| crystal | case | method | mean net Bader charge of Be [e] | mean net Bader charge of Zn [e] | mean net Bader charge of O [e] |
|---|---|---|---|---|---|
| B3-type BeO with Zn at 41.7% cation-site occupancy | zero external stress, random alloy modelled by one Be₂₈Zn₂₀O₄₈ SQS | r²SCAN+rVV10 | 1.76 | 1.27 | -1.56 |